Calculated properties

iridium diboride (IrB2) in Pmmn, (100) surface, 4.7 Å film; r2SCAN meta-GGA; surface energy: 2.08 J/m²
intermetallic Pd7Au3 in C2/m; MACE-MPA-0 (machine-learned potential); softest optical mode frequency at q = 0 (negative if unstable): 61.90 1/cm
ordered Sn0.4375Ge0.5625 in P3m1, neutral Ge-site vacancy (site 3 of 9), 48-atom cell; DFT (PBEsol) (remark: doubtful: the moment doesn't fit the electron count, so bands are partly filled on this k-mesh); theoretical E_LUMO − E_HOMO: 0.000 eV
Ru6ZnSi5 (ruthenium zinc silicide) in C2/m, Pb dopant on a Si site (site 1 of 3), 1 in 10; r2SCAN meta-GGA; substitutional energy: 3.84 eV
intermetallic CoCu2Al3 in P3m1, neutral Al-site vacancy (next to 9 Al and 3 Cu), 54-atom cell, from the pure elements; r2SCAN meta-GGA; energy of formation: 1.03 eV
intermetallic Sc4RhPd2Ga in R-3m, Ag dopant on a Pd site, 1 in 8; r²SCAN+SOC; D(E) averaged from about 0.4 eV below to about 0.4 eV above E_F: 0.560 states/eV per atom
MgPt3 in Cmmm; r2SCAN meta-GGA; D(E) averaged from about 0.4 eV below to about 0.4 eV above E_F: 0.635 states/eV per atom
Pt2GeSi2 in P-1, neutral Si-site vacancy (4-fold site), 30-atom cell, from the pure elements; HSE06 hybrid DFT (remark: doubtful: it includes the strain energy of another functional's geometry); energy of formation: 2.03 eV
ordered GeS0.5Se0.5 in Pmc2_1, 2D form, 1 layer; PBE0@PBE; electron affinity: 2.82 eV
intermetallic Mg3Y3PdCu2 in P-62m, (10-10) surface, 19.2 Å film; r2SCAN meta-GGA; theoretical VBM–CBM gap: 0.00 eV
CsCdN3O6 in R3, neutral H interstitial, 33-atom cell, from the pure elements; DFT (PBEsol); energy of formation: 0.72 eV
In2SeS in Pmn21, sheet, 1 layer; HISS; theoretical VBM–CBM gap: 2.85 eV